DFT results

Calculations on Mo$_4$S$_7$Se (Pm) with HSE06@PBE yield a calculated smallest direct gap of 1.791 eV. With PBE, we obtain for a sheet of SnBiSbTe4 a calculated smallest direct gap of 0.834 eV.